Simulation summary

Q: What does HSE06 on r2SCAN geometries give for an O atom (bonded to 3 In at 2.11 to 2.18 Å) in amorphous indium-zinc oxide (5:1 In:Zn) (pristine structure from quench run 1) (remark: such values missed their lab check; a learned potential made the glass)?
A: The ¹⁷O C_Q is 4.57 MHz.

Q: What does HSE06 on r2SCAN geometries give for an O atom (bonded to 1 In, 1 Ga and 1 Zn; 3.20 Å from the defect) at an O vacancy holding two H (charge +2; as one H on metal and a hydroxyl; the missing O was bonded to 1 In, 1 Ga and 1 Zn; nearest metals Zn at 1.9 Å, In at 2.1 Å, Ga at 2.7 Å, Zn at 3.4 Å and Zn at 3.4 Å) in low-density a-InGaZnO$_4$ (ρ = 5.53 g/cm³) (remark: such values missed their lab check; a learned potential made the glass)?
A: The ¹⁷O C_Q is 5.90 MHz.

Q: What does LAK on r2SCAN geometries give for an O atom (bonded to 2 Ga and 1 Zn; to 1 In, 2 Ga and 1 Zn without the defect; 2.02 Å from the defect) at interstitial H (charge -1; as a hydroxyl; nearest metals Ga at 2.4 Å, Zn at 2.5 Å, Zn at 2.5 Å, In at 2.6 Å and Ga at 2.8 Å) in amorphous In-Ga-Zn oxide (In:Ga:Zn = 1:2:1) (remark: such values missed their lab check; a learned potential made the glass; metals trap two of the electrons, and in HSE06 such forms are almost never as stable as charge +1)?
A: The ¹⁷O C_Q is 3.31 MHz.

Task: estimate the r²SCAN result for an O atom (bonded to 1 In and 3 Zn; 2.59 Å from the defect) at an O vacancy holding one H (charge -1; as H on metal; the missing O was bonded to 1 In and 3 Zn; nearest metals Zn at 1.5 Å, Zn at 1.7 Å, Zn at 1.8 Å, Zn at 2.6 Å and Zn at 2.9 Å) in amorphous In-Zn oxide (In:Zn = 1:3) (remark: such values missed their lab check; a learned potential made the glass; metals trap two of the electrons, and in HSE06 such forms are almost never as stable as charge +1).
Answer: ¹⁷O C_Q -2.31 MHz and EFG asymmetry parameter η 0.89

Q: What does LAK on r2SCAN geometries give for an O atom (bonded to 3 In; 3.24 Å from the defect) at an O vacancy holding two H (charge 0; as two H on metals; the missing O was bonded to 4 In; nearest metals In at 2.2 Å, In at 2.2 Å, In at 2.2 Å, In at 2.3 Å and In at 3.7 Å) in amorphous 4:1:1 indium-gallium-zinc oxide (remark: such values missed their lab check; a learned potential made the glass; includes a lasting rearrangement of the glass)?
A: The ¹⁷O C_Q is 5.50 MHz.

Task: estimate the LAK on r2SCAN geometries result for an O atom (neighbours Ga at 1.87 Å (which has 4 O), Ga at 1.91 Å (4 O), Ga at 1.93 Å (5 O); 2.3 Å from the defect) at an O vacancy (charge +2; the missing O was bonded to 3 Ga; nearest metals Ga at 2.0 Å, Ga at 2.1 Å, Ga at 2.7 Å, Ga at 3.0 Å and Ga at 3.0 Å) in amorphous-phase Ga$_2$O$_3$ (remark: such values missed their lab check; a learned potential made the glass).
Answer: ¹⁷O C_Q 6.19 MHz and EFG asymmetry parameter η 0.21

Task: estimate the LAK on r2SCAN geometries result for an O atom (bonded to 4 Ga; 3.04 Å from the defect) at an O vacancy holding one H (charge +1; as H on metal; the missing O was bonded to 3 Ga; nearest metals Ga at 2.0 Å, Ga at 2.4 Å, Ga at 2.5 Å, Ga at 3.1 Å and Zn at 3.5 Å) in amorphous gallium-zinc oxide (5:1 Ga:Zn) (remark: such values missed their lab check; a learned potential made the glass).
Answer: ¹⁷O C_Q 2.18 MHz

Task: estimate the LAK on r2SCAN geometries result for an O atom (bonded to 3 In; 3.11 Å from the defect) at an O vacancy holding one H (charge -1; as H on metal; the missing O was bonded to 2 In and 1 Ga; nearest metals In at 1.8 Å, In at 2.1 Å, Ga at 2.1 Å, In at 3.7 Å and Ga at 3.7 Å) in amorphous indium-gallium oxide (1:1 In:Ga) (remark: such values missed their lab check; a learned potential made the glass; metals trap two of the electrons, and in HSE06 such forms are almost never as stable as charge +1).
Answer: ¹⁷O C_Q 5.17 MHz

Q: What does HSE06 on r2SCAN geometries give for an O atom (bonded to 1 In, 1 Ga and 1 Zn; 3.82 Å from the defect) at interstitial H (charge -1; as a hydroxyl; nearest metals In at 2.6 Å, In at 2.6 Å, Ga at 2.6 Å, In at 3.0 Å and In at 3.1 Å) in amorphous In-Ga-Zn oxide (In:Ga:Zn = 2:1:1) (remark: such values missed their lab check; a learned potential made the glass; it may ionize in a larger cell; metals trap two of the electrons, and in HSE06 such forms are almost never as stable as charge +1; includes a lasting rearrangement of the glass)?
A: The ¹⁷O C_Q is 5.67 MHz.

Task: estimate the LAK on r2SCAN geometries result for an O atom (bonded to 1 In, 2 Ga and 1 Zn at 1.92 to 2.17 Å) in amorphous In-Ga-Zn oxide (In:Ga:Zn = 1:3:2) (defect-free, quenched sample 4) (remark: such values missed their lab check; a learned potential made the glass).
Answer: ¹⁷O C_Q -3.76 MHz

Q: What does r2SCAN with semicore states give for an O atom (bonded to 1 In, 1 Ga and 2 Zn at 1.87 to 2.24 Å) (the lower in coupling of 2 such) in amorphous 1:3:6 indium-gallium-zinc oxide (pristine structure from quench run 3) (remark: such values missed their lab check; a learned potential made the glass)?
A: The ¹⁷O C_Q is -3.48 MHz.

Q: What does LAK on r2SCAN geometries give for an O atom (bonded to 4 In; 2.48 Å from the defect) at an O vacancy holding one H (charge -1; as H on metal; the missing O was bonded to 3 In; nearest metals In at 2.0 Å, In at 2.0 Å, In at 2.2 Å, In at 3.3 Å and In at 3.8 Å) in amorphous indium-zinc oxide (2:1 In:Zn) (remark: such values missed their lab check; a learned potential made the glass; the structure isn't a minimum in HSE06; it may ionize in a larger cell; metals trap two of the electrons, and in HSE06 such forms are almost never as stable as charge +1; includes a lasting rearrangement of the glass)?
A: The ¹⁷O C_Q is 4.44 MHz.

Task: estimate the HSE06 on r2SCAN geometries result for an O atom (bonded to 2 In and 2 Zn at 1.94 to 2.63 Å) in amorphous 1:1:4 indium-gallium-zinc oxide (pristine structure from quench run 2) (remark: such values missed their lab check; a learned potential made the glass).
Answer: ¹⁷O C_Q 3.87 MHz

Q: What does r²SCAN give for an O atom (bonded to 1 In, 1 Ga and 1 Zn; 2.50 Å from the defect) at an O vacancy holding one H (charge -1; as H on metal; the missing O was bonded to 2 In and 2 Ga; nearest metals In at 1.5 Å, Zn at 1.7 Å, In at 2.3 Å, Ga at 2.8 Å and Ga at 3.7 Å) in amorphous 4:2:3 indium-gallium-zinc oxide (remark: such values missed their lab check; a learned potential made the glass; metals trap two of the electrons, and in HSE06 such forms are almost never as stable as charge +1)?
A: The ¹⁷O C_Q is 6.03 MHz and the EFG asymmetry parameter η is 0.09.

Task: estimate the r²SCAN result for an O atom (bonded to 2 In and 2 Zn; 2.69 Å from the defect) at an O vacancy holding one H (charge +1; as H on metal; the missing O was bonded to 2 In and 1 Zn; nearest metals In at 1.8 Å, Zn at 1.9 Å, In at 2.1 Å, In at 3.3 Å and Zn at 3.4 Å) in amorphous In-Ga-Zn oxide (In:Ga:Zn = 3:1:1) (remark: such values missed their lab check; a learned potential made the glass; includes a lasting rearrangement of the glass).
Answer: ¹⁷O C_Q -2.30 MHz and EFG asymmetry parameter η 0.86

Task: estimate the r²SCAN result for an O atom (bonded to 1 Ga and 2 Zn; 3.17 Å from the defect) at an O vacancy holding one H (charge -1; as H on metal; the missing O was bonded to 4 Zn; nearest metals Zn at 1.6 Å, Zn at 1.8 Å, Zn at 1.9 Å, Zn at 2.1 Å and Zn at 2.9 Å) in amorphous gallium-zinc oxide (1:2 Ga:Zn) (remark: such values missed their lab check; a learned potential made the glass; it may ionize in a larger cell; metals trap two of the electrons, and in HSE06 such forms are almost never as stable as charge +1).
Answer: ¹⁷O C_Q 3.17 MHz and EFG asymmetry parameter η 0.57

Task: estimate the LAK on r2SCAN geometries result for an O atom (bonded to 1 In, 2 Ga and 1 Zn; 2.68 Å from the defect) at interstitial H (charge -1; as a hydroxyl; nearest metals Ga at 2.7 Å, Zn at 2.7 Å, In at 2.9 Å, In at 2.9 Å and In at 3.1 Å) in amorphous In-Ga-Zn oxide (In:Ga:Zn = 2:2:1) (remark: such values missed their lab check; a learned potential made the glass; metals trap two of the electrons, and in HSE06 such forms are almost never as stable as charge +1).
Answer: ¹⁷O C_Q 2.27 MHz

Q: What does r2SCAN with semicore states give for an O atom (bonded to 4 Zn at 1.95 to 2.07 Å) in amorphous gallium-zinc oxide (1:5 Ga:Zn) (pristine structure from quench run 1) (remark: such values missed their lab check; a learned potential made the glass)?
A: The ¹⁷O C_Q is -1.66 MHz.